Computed values

GaIrLiNb (F$\bar{4}$3m) by MVS => electron effective mass 0.31 m_0
BaGe3Te4 (Pm), +1.5% biaxial strain in the (100) plane by r2SCAN => electron effective mass 0.35 m_0
C17H15AsO4 (P1) by r2SCAN+D3(BJ)-ATM (remark: doubtful) => electron effective mass 3.15 m_0
Li6PO5I (F-43m), +1% biaxial strain in the (001) plane by PBEsol => electron effective mass 0.51 m_0
YGeTaO6 (P312), -3% biaxial strain in the (0001) plane, other dimensions held by HSE06 (remark: doubtful) => electron effective mass 0.75 m_0
BeP2 (P21/c), at 10 GPa by r2SCAN (remark: doubtful) => electron effective mass 0.40 m_0
Rb2BaZn2S4 (P-1), P-1 order with 50% unlike pairs by PBEsol => electron effective mass 0.28 m_0
CaCl$_{4}$Ge (C2/m) by r2SCAN+rVV10 => electron effective mass 0.67 m_0